According to transition-state theory on rev-vdW-DF2//r²SCAN+rVV10, tetrakis(dimethylamido)hafnium adsorbed on a full inhibitor layer of benzotriazole (bound by benzotriazole + OH* → C6H4N3* + H2O; 4.2 per nm²) on a-HfO2 slab with 6.7 surface OH per nm² (10 Pa gas pressure, 1.19 nm² cell) (remark: not checked against measurements; one patch of a glass that a learned potential made; with estimated vibrations) has a log10 of the equilibrium site occupancy (fraction of sites) by the intact molecule at 250 °C, neglecting reactions of -9.1. According to transition-state theory on ωB97M-V//r²SCAN+rVV10, Si(NCO)4 adsorbed on a full inhibitor layer of (dimethylamino)trimethylsilane (bound by SiMe3(NMe2) + H* → SiC3H9* + C2H7N; 2.8 per nm²), less one molecule per cell, on a-SiO2 slab with 4.1 surface OH per nm² (10 Pa gas pressure, 1.45 nm² cell) (remark: not checked against measurements; one patch of a glass that a learned potential made; the slab has a lower form; with estimated vibrations) has a log10 of the equilibrium site occupancy (fraction of sites) by the intact molecule at 250 °C, neglecting reactions of -5.3.